Calculated properties

Within M06-2X, BaCdTiSe₄ (P2₁/m) (+2% equibiaxial strain in (100)) is found to have a theoretical band gap of 4.7 eV.